We ran HSE06 + SOC on hole-type charge carriers in monoclinic RbLiSO4 (lithium rubidium sulfate) in No. 14 (remark: The holes are so heavy that they may hop rather than move in bands, which the calculation assumes) and found that its highest power factor over relaxation time (300 K) is 4.8 ×10¹⁰ W/(m K² s), its highest power factor over relaxation time (600 K) is 5.2 ×10¹⁰ W/(m K² s) and its highest power factor over relaxation time (900 K) is 4.6 ×10¹⁰ W/(m K² s).